DFT results

Crystal & Symmetry & System & Theory & Surface energy [J/m2] \\
\hline
Al9Ni & #123 & (105)-oriented surface, spin polarization neglected & DFT (r2SCAN) & 1.02 \\